Simulation summary

With SOGGA, we obtain for Co<sub>6</sub>AlSi in P4/mmm an average DOS within approximately ±0.4 eV of the Fermi level of 1.253 states/eV per atom, a degree of spin polarisation around E<sub>F</sub> of -51.37 % and a maximum site-projected spin moment of 1.520 μ_B.
Calculations on the Si<sub>Tl</sub> defect in TlTe (thallium monotelluride) in C2/c (1 in 16) with HSE06 hybrid DFT (remark: doubtful: it includes the strain energy of another functional's geometry) yield an energy of substitution of 1.2 eV.
With SOGGA, we obtain for the NpAsS (100) surface in P4/nmm (7.6 Å film) a WF of 3.7 eV.
Calculations on the (100) surface of CaAg2Zn2 in I4/mmm (6.2 Å film) with GGA-PBEsol yield an average DOS within approximately ±0.2 eV of the Fermi level of 0.418 states/eV per atom.
With optB88-vdW, we obtain for Al substituting for Sn in SnGe6Se3Te4 in Cm (1 in 4) a computed occupied-unoccupied gap of 0.000 eV.
With GGA-PBEsol, we obtain for BaSrCa<sub>2</sub>Sn<sub>2</sub> in Pmn2<sub>1</sub> a volume per atom of 35 Å³ per atom.
With HSE12, we obtain for the Mg<sub>2</sub>HgS<sub>3</sub> (010) surface in Fdd2 (12.1 Å film) an ionization energy of 7.1 eV.
Calculations on the V<sub>Te</sub><sup>0</sup> defect (next to 2 Cd and 2 Zn) in CdZn<sub>3</sub>STe<sub>3</sub> in Pmm2 (32-atom cell, from the pure elements) with DFT-LDA (remark: doubtful: it includes the strain energy of another functional's geometry) yield a defect formation enthalpy ΔH<sub>f</sub> of 2.4 eV.
With GGA-PBEsol, we obtain for the Au<sub>Ni</sub> defect in 2H-barium nickel trioxide (1 in 6) an energy of substitution of 3.9 eV.
Calculations on the Mg<sub>In</sub> defect (site 1 of 3) in Pt<sub>3</sub>In<sub>2</sub> in P6<sub>3</sub>/mmc (1 in 16) with MS1 yield an average DOS within approximately ±0.4 eV of the Fermi level of 0.270 states/eV per atom.
With r2SCAN meta-GGA, we obtain for the Hf<sub>2</sub>Se<sub>3</sub> (010) surface in C2/c (16.7 Å film) a computed E<sub>g</sub> of 0.0 eV.
Calculations on Mg4Ag2InGaS8 in Amm2 with PET-OMat-S (machine-learned potential) yield an E<sub>form</sub> of -0.9 eV atom⁻¹.
With GGA-PBEsol, we obtain for P substituting for C (site 1 of 4) in Hf5ZrC4N2 in P3m1 (1 in 16) an average DOS within approximately ±0.4 eV of the Fermi level of 0.196 states/eV per atom.
Calculations on the (101) surface of TiTa in P4/mmm (10.3 Å film) with HSE06 hybrid DFT yield a WF of 3.4 eV.
With MEAM (force field), we obtain for PdCu<sub>5</sub> in Cmmm a volume per atom of 12 Å³ per atom.
With GGA-PBEsol, we obtain for CaAg<sub>4</sub>ZnGa<sub>2</sub> in R-3m a lowest zone-centre optic mode frequency (negative when imaginary) of 40.41 cm^-1.